DFT (PBEsol) run on V2AlB2 [Cmmm] finished: E_form = -0.63 eV atom⁻¹
DFT-LDA run on SnZnSi2O6 [R3] (remark: doubtful: it includes the strain energy of another functional's geometry) finished: E_form = -2.40 eV atom⁻¹
MS0 run on ordered Rb0.5K0.5NbO3 [Amm2] finished: E_form = -2.69 eV atom⁻¹
PET-MAD-S 1.6 (machine-learned potential) run on ZrAgF6 [Fm-3m] finished: E_form = -2.93 eV atom⁻¹
PBE+U run on RbLaNiO3 [C2/m] finished: E_form = -2.25 eV atom⁻¹
DFT (PBEsol) run on Rb2SnCl4 [C2/m] finished: E_form = -1.58 eV atom⁻¹
PET-OMat-S (machine-learned potential) run on HfMnC [P-62m] finished: E_form = -0.42 eV atom⁻¹
PET-OMat-S (machine-learned potential) run on FePdNi [Imm2] finished: E_form = -0.05 eV atom⁻¹
PET-MAD-S 1.6 (machine-learned potential) run on TaWZr2C4 [R-3m] finished: E_form = -0.71 eV atom⁻¹
HSE06 hybrid DFT run on AuAg [P21/m] finished: E_form = -0.05 eV atom⁻¹ [expt.: Ag0.5Au0.5 (alloy, Fm-3m): formation enthalpy = -0.95 kcal/mol, or -0.0412 eV/atom (solid solution)]
MACE-MPA-0 (machine-learned potential) run on ordered ScIn0.5Ga0.5O3 [R3], R3 atomic arrangement with 67% mixed pairs finished: E_form = -2.67 eV atom⁻¹
r2SCAN meta-GGA run on ScB4P5 [I-4] finished: E_form = -0.30 eV atom⁻¹
r2SCAN meta-GGA run on PbHgSeTe [P3m1] finished: E_form = -0.25 eV atom⁻¹
r2SCAN meta-GGA run on Ba2SnSb2 [Immm] finished: E_form = -0.94 eV atom⁻¹
MACE-MPA-0 (machine-learned potential) run on Mg4Sc5Ni [P4/mmm] finished: E_form = -0.12 eV atom⁻¹
DFT (PBEsol) run on Hf2Ti2BiSb [I4mm] finished: E_form = -0.39 eV atom⁻¹